{"compound": "CdZnInOF5", "space_group": "Cmmm, orthorhombic", "method": "r²SCAN+rVV10, without spin-orbit coupling, over all directions", "CBM effective mass [m_0]": 0.38}
{"compound": "Cr3N", "space_group": "C222_1, orthorhombic", "method": "r²SCAN", "shear elastic modulus [GPa]": 100, "E-modulus [GPa]": 237}
{"compound": "VO(SO4)", "space_group": "P21/c", "observed": "VO(SO4) (phase not stated): formation enthalpy -1309 kJ/mol (298 K)", "method": "r²SCAN", "ΔEf [eV atom⁻¹]": -1.91}
{"compound": "NaSn2As2", "space_group": "R-3m, rhombohedral", "method": "r²SCAN+rVV10", "current spin polarisation (positive for majority spin) [%]": 0.00, "r.m.s. velocity on the Fermi surface [10⁵ m/s]": 4.84, "smallest principal value of the plasma frequency tensor [eV]": 1.97, "ρλ product [10⁻¹⁶ Ω m²]": 33.9, "ρλ along the best axis [10⁻¹⁶ Ω m²]": 28.4, "ρ × λ (worst-case axis) [10⁻¹⁶ Ω m²]": 55.2}
{"compound": "AgAl3", "space_group": "Pm-3m, cubic", "method": "r²SCAN", "current spin polarisation (positive for majority spin) [%]": 0.00, "smallest principal value of the plasma frequency tensor [eV]": 10.51, "max. eigenvalue of the ωp tensor [eV]": 10.51, "ρλ product [10⁻¹⁶ Ω m²]": 6.8, "ρλ along the best axis [10⁻¹⁶ Ω m²]": 6.8, "ρ × λ (worst-case axis) [10⁻¹⁶ Ω m²]": 6.8}
{"compound": "CrWO4", "space_group": "Cmmm, orthorhombic", "method": "Slack's formula on r²SCAN+U's elastic constants", "κL (Slack, 300 K) [W/mK]": 25.4}
{"compound": "BaSbAs", "space_group": "Pm", "method": "Meep, on r²SCAN", "wire grid polarizer contrast ratio at 365 nm [dB]": 32.1, "wire-grid transmittance T at λ = 365 nm [%]": 64}
{"compound": "(20-21) VPt3 surface", "space_group": "P6_3/mmc, hexagonal", "method": "r²SCAN", "surface energy [J/m2]": 2.08}